| formula | space group | system | functional | γ_surf [J/m²] |
|---|---|---|---|---|
| orthorhombic MgCdZn₃O₅ (magnesium cadmium zinc oxide) | No. 33 | (130) facet | r²SCAN | 1.12 |